Calculated properties

Compound	Symmetry	Theory	4d-projected electron count per Ag site in the occupied bands	Occupied Ag 4d band center relative to the valence band maximum [eV]	5s-projected electron count per Te site in the occupied bands	Occupied Te 5s band center relative to the valence band maximum [eV]	5p-projected electron count per Te site in the occupied bands	Occupied Te 5p band center relative to the valence band maximum [eV]
monoclinic Ag2TeO5	No. 9	r2SCAN meta-GGA	9.5	-2.82	0.7	-10.32	1.3	-6.18